First-principles data

a-InGaZnO4 (low density, 4.75 g/cc), O atom (bonded to 2 In and 1 Zn at 1.97 to 2.20 Å), no defects, quench #1; HSE06 on r2SCAN geometries (remark: such values missed their lab check; a learned potential made the glass); C_Q (e²qQ/h) of ¹⁷O: 6.22 MHz
amorphous InGaZnO_x (In/Ga/Zn molar ratio 2/1/1), O atom (bonded to 3 Ga and 1 Zn; to 2 Ga and 1 Zn without the defect; 3.24 Å from the defect) at interstitial H (charge -1; as a hydroxyl; nearest metals Ga at 2.4 Å, Zn at 2.6 Å, Ga at 2.6 Å, Ga at 2.6 Å and In at 2.9 Å); r2SCAN (remark: not checked against measurements; a learned potential made the glass; the structure isn't a minimum in HSE06; metals trap two of the electrons, and in HSE06 such forms are almost never as stable as charge +1; includes a lasting rearrangement of the glass; without the cell's charged background, about 0.2 eV higher per unit of positive charge; with the core hole its sign may differ); ΔEB(O 1s, initial state) with respect to the pristine-film O average: 0.67 eV; change in the atom's initial-state O 1s binding energy on introducing the defect: 0.83 eV
clean Si(001)-(2×1) whose top two atomic layers are Ge, reaction SiHCl3(g) → SiHCl2* + Cl* (dissociative adsorption; the two halves go to the two atoms of one dimer) at whichever two nearby dimer atoms give the lowest path (bare Ge and bare Ge), periodic surface cell, 2.36 nm²; RPBE//r2SCAN+rVV10 (remark: r2SCAN+rVV10 missed its lab check on barriers); surface reaction barrier from the adsorbed reactant, E_act: 0.57 eV; energy of the transition state above the separated reactants: 0.75 eV; reverse activation barrier Ea(rev): 1.34 eV; Ea,overall (largest energy increase from any state to a later one): 0.75 eV
bixbyite In2O3 (Ia-3), N on O's site next to N on O's site, charge +1, spin 1/2, about C2 symmetry, nucleus: In with 5 O at 2.17 to 2.20 Å and 1 N at 2.28 Å, 2.28 Å from the atom with the most spin, mean of 2 alike; r2SCAN on HSE06 geometries; indium-115 quadrupole coupling constant eQV_zz/h: 113 MHz; N↑ − N↓ in the atom's Voronoi cell: 0.002 electrons
aqueous cleavage of the Si-N bond of SiF3-NHSiH3 (a cluster model of silicon nitride) by water (helped by NH4⁺), with 3 extra explicit water molecules and 1 M etchant, via an associative route; ωB97M-V/SMD//B3LYP-D4 (remark: this method missed its lab check); ΔE(IM3, adduct) relative to separated reactants: -83.7 kJ/mol; Eel(product complex) − Eel(separated reactants): -114.6 kJ/mol
Sb:Hf0.5Zr0.5O2 in the non-polar Pbcn phase, with Sb on 6.25% of cation sites and compensating V_O on 1.56% of O sites, cell and ions relaxed to zero stress, single Hf15Zr15Sb2O63 SQS cell; r2SCAN+rVV10; crystal volume per cation-sublattice site: 36.74 Å3
MoOCl4* → MoOCl3* + Cl* on O-precovered, Si-terminated tetragonal MoSi2(112) (12.1 O/nm²), cell cross-section 1.24 nm^2; optB88-vdW//rev-vdW-DF2 (remark: the same calculation in rev-vdW-DF2 missed its lab check on clean surfaces' barriers; the surface itself rearranges; an adsorbed state may be short-lived; it may split as it lands; the layer has a lower arrangement that the search missed; may include a further rebuilding of the surface; the top lies below the separated reactants or products); energy barrier for the surface reaction from the adsorbed initial state: 0.19 eV
amorphous gallium zinc oxide (1:1 Ga:Zn) with one O replaced by F, O site, first shell in the undefected cell: 2 Ga at 1.92, 1.96 Å + 2 Zn at 2.00, 2.21 Å; r2SCAN (remark: a learned potential made the glass; not checked against measurements; one site in one model; the ion has left its site, so it's more like an interstitial near a neutral vacancy); (+/−) defect level below the bottom of the conduction band: -0.69 eV
wurtzite AlN with Y on 16.7% of the cation sites, stress-free, one quasi-random Al40Y8N48 cell, single domain; PBEsol (remark: not checked against measurements); e33 piezoelectric coefficient: 1.91 C/m2; e31 piezoelectric coefficient: -0.77 C/m2; e15 piezoelectric coefficient: -0.41 C/m2; e31,f: -1.62 C/m2
vacant O site near the boundary between non-crystalline SiO2 and non-crystalline InGaZnO4 (model 2), layer: amorphous InGaZnO4, distance from interface 2: 0.5 Å, bonded atoms: 2 In + 1 Si; TASK (remark: one site in one model; shallow levels aren't counted; the defect moves or rebonds away from this site; a lower structure may be missing); stable charge state at the VBM of amorphous InGaZnO4: 2 e; charge state of lowest formation energy at the conduction band minimum of amorphous InGaZnO4: 0.00 e
alpha-Al2O3 (R-3c), B on Al's site; DD-RSH-CAM (remark: the host's gap may be too wide); (+/0) defect level above the top of the valence band: 2.37 eV; (+/0) defect level below the bottom of the conduction band: 7.61 eV; (0/2−) defect level above the top of the valence band: 8.38 eV; (0/2−) defect level below the bottom of the conduction band: 1.60 eV
CH3CH(CH3)O adsorbed at the Al-terminated γ-TiAl(110) surface; RPBE//rev-vdW-DF2 (remark: the same calculation in rev-vdW-DF2 missed its lab check); formation energy relative to CH4(g), H2O(g) and H2(g): 1.84 eV
HfO2:Sr (Pca2₁, 3.12% cation-site substitution, 1.56% of O sites vacant for charge balance), Hf31SrO63 SQS (one configuration), (111) film, in-plane strain +3% biaxial, single domain, long axis labelled 1, polarization axis labelled 3 with its sense taken from the fluorite parent; r2SCAN (remark: not checked against measurements; functionals disagree widely); e33 piezoelectric coefficient: -2.96 C/m2
a-In-Zn-O (cation ratio In:Zn = 1:3), Zn atom (with a share of the trapped electrons; neighbours O at 1.90, 1.94 and 1.99 Å; nearest metal In at 2.66 Å; 2.36 Å from the defect) at interstitial H (charge -1; as a hydroxyl; nearest metals Zn at 2.4 Å, Zn at 2.4 Å, In at 2.5 Å, In at 2.6 Å and Zn at 3.4 Å); r2SCAN (remark: not checked against measurements; a learned potential made the glass; it may ionize in a larger cell; metals trap two of the electrons, and in HSE06 such forms are almost never as stable as charge +1; without the cell's charged background, about 0.2 eV higher per unit of positive charge; with the core hole its sign may differ); ΔEB(Zn 1s, initial state) with respect to the pristine-film Zn average: 0.48 eV; change in the atom's initial-state Zn 1s binding energy on introducing the defect: 0.61 eV
methanol adsorbed on clean Ti(0001), coverage 0.84 per nm², reacted: split into CH3O (on Ti) and H (on Ti), 1 O-H bond opened; r2SCAN+rVV10 (remark: this method missed its lab check; the slab's magnetism is unchecked; the slab's magnetism is probably much exaggerated; other products may be lower); reaction energy for chemisorption from the gas, with reaction at the surface (negative = exothermic): -3.99 eV
gaseous Mo(NtBu)2Br, name: bromobis(tert-butylimido)molybdenum; ωB97X-D3(BJ); energy of zero-point vibrations: 6.959 eV